Calculated properties

Task: estimate the DFT-r2SCAN result for Ga4Au7Ca3 in C2/m, monoclinic.
Answer: average Bader charge of Ca 1.45 e, average Bader charge of Au -0.83 e and average Bader charge of Ga 0.36 e